{"formula": "amorphous SiO2 with 4.1 × 10¹⁴ F atoms/cm²", "case": "etch step (*O)SiF3 + H2O(g) → *OH + SiF3(OH)(g) (H2O breaking the last Si-O back bond; once the site has reacted with 1 HF), at the Si that starts bonded to F at 1.56, F at 1.57, F at 1.57 and O at 1.61 Å, whose 1.61 Å bond breaks, 1.45 nm² cell", "xc": "HSE06-D3(BJ)//r2SCAN+rVV10", "remark": "one edge is a state of the slab's back; one patch of a glass that a learned potential made; one site of one small amorphous model; the surface is metastable, as it has a lower form", "calculated initial thin-slab band gap including surface states [eV]": 7.62, "position of the slab's highest filled level prior to reaction, with the vacuum level set to zero [eV]": -9.85, "LUMO level of the slab before the etch step (E_vac = 0) [eV]": -2.23, "calculated electronic band gap of the thin slab in the transition structure, with surface states included [eV]": 7.59, "calculated electronic gap of the thin product slab (surface states included, no gas-phase products present) [eV]": 7.54, "position of the slab's highest occupied electronic level after the step and loss of any gaseous product (vacuum level set to zero) [eV]": -9.35}
{"formula": "Si(110) with a single hydrogen atom chemisorbed on each first-layer silicon atom", "case": "etch step (*Si)(*SiH)SiF2 + HF(g) + H2O(g) → (*SiH)SiF3 + *SiH + H2O(g) (HF breaking the Si-Si back bond, with H2O as the proton's relay; once the site has reacted with 1 HF), 1.25 nm² cell", "xc": "HSE06-D3(BJ)//r2SCAN+rVV10", "remark": "its k-points omit Γ, so the gap may be too wide", "calculated initial thin-slab band gap including surface states [eV]": 2.49, "position of the slab's highest filled level prior to reaction, with the vacuum level set to zero [eV]": -5.75, "LUMO level of the slab before the etch step (E_vac = 0) [eV]": -3.26, "calculated electronic gap of the thin product slab (surface states included, no gas-phase products present) [eV]": 2.55, "position of the slab's highest occupied electronic level after the step and loss of any gaseous product (vacuum level set to zero) [eV]": -6.03, "lowest unoccupied eigenvalue of the reacted slab, referenced to the vacuum level, with no gas-phase products present [eV]": -3.48}